First-principles data

formula	system	theory	remark	result
rutile GeO$_2$ (P42/mnm) with F at 2.08% of the O positions and a dopant density of 1.5 × 10²¹ /cm³	periodic array of neutral dopants, at the undoped r2SCAN lattice, no spin-orbit coupling	HSE06 on r2SCAN geometries	this method missed its lab check	calculated carrier-induced bandgap shift at matched electron density (undoped host, uniform neutralising background) -0.132 eV; optical gap widening in a charged cell of the undoped host with as many extra electrons and a uniform positive background 1.462 eV; electron effective mass from the plasma frequency (undoped host in jellium, same n) 0.455 m0; unscreened free-carrier plasma energy of the undoped crystal with as many electrons and a uniform neutralising background 2.13 eV
α-Ga$_2$O$_3$:Ge (R-3c) with Ge_Ga on 6.25% of Ga sites, 2.6×10²¹ cm⁻³	periodic array of neutral dopants, at the undoped r2SCAN lattice, no spin-orbit coupling	DFT (r2SCAN)	the same calculation in HSE06 missed its lab check	calculated carrier-induced bandgap shift at matched electron density (undoped host, uniform neutralising background) -0.038 eV; electron effective mass from the plasma frequency (undoped host in jellium, same n) 0.536 m0; unscreened free-carrier plasma energy of the undoped crystal with as many electrons and a uniform neutralising background 2.58 eV
InAlP2 (P-4m2) with Sn on 12.5% of the In sites (1.4×10²¹ cm⁻³)	ordered alloy, periodic array of neutral dopants, at the undoped r2SCAN lattice, no spin-orbit coupling	DFT (r2SCAN)	the same calculation in HSE06 missed its lab check	calculated carrier-induced bandgap shift at matched electron density (undoped host, uniform neutralising background) -0.021 eV
Zn2SnO4 (P4122) with Cl on 6.25% of the O sites (3.1×10²¹ cm⁻³)	periodic array of neutral dopants, site beside 3 Zn and 1 Sn, at the undoped r2SCAN lattice, no spin-orbit coupling	TASK on r2SCAN geometries	the same calculation in HSE06 missed its lab check	calculated carrier-induced bandgap shift at matched electron density (undoped host, uniform neutralising background) -0.104 eV; optical gap widening in a charged cell of the undoped host with as many extra electrons and a uniform positive background 1.738 eV; electron effective mass from the plasma frequency (undoped host in jellium, same n) 0.605 m0; unscreened free-carrier plasma energy of the undoped crystal with as many electrons and a uniform neutralising background 2.65 eV
GaP (F-43m) with C on 3.12% of the P sites (7.7×10²⁰ cm⁻³)	periodic array of neutral dopants, at the undoped r2SCAN lattice, no spin-orbit coupling	HSE06 on r2SCAN geometries	this method missed its lab check	calculated hole-induced band gap change in the pristine host (jellium model, equal carrier density) 0.001 eV; optical mass of the pristine host at the same hole density with compensating jellium 0.449 m0; unscreened Drude plasma frequency of the pure host with equivalent jellium-compensated hole doping 1.54 eV
AlAs (F-43m) with Cd on 6.25% of the Al sites (1.4×10²¹ cm⁻³)	periodic array of neutral dopants, at the undoped r2SCAN lattice, no spin-orbit coupling	DFT (r2SCAN)	the same calculation in HSE06 missed its lab check	calculated hole-induced band gap change in the pristine host (jellium model, equal carrier density) 0.049 eV; optical mass of the pristine host at the same hole density with compensating jellium 0.583 m0; unscreened Drude plasma frequency of the pure host with equivalent jellium-compensated hole doping 1.80 eV
ZnSe:Cl (F-43m, N_Cl = 6.9×10²⁰ cm⁻³, 3.12% of Se sites)	periodic array of neutral dopants, at the undoped r2SCAN lattice, no spin-orbit coupling	HSE06 on r2SCAN geometries	this method missed its lab check	calculated carrier-induced bandgap shift at matched electron density (undoped host, uniform neutralising background) -0.075 eV